Computed values

| formula | space group | theory | atomic volume [Å³/atom] |
|---|---|---|---|
| Sr2ZnI6 | C2/m | r2SCAN | 44.6 |
| WCuSi2 | P63/mmc | r2SCAN | 14.6 |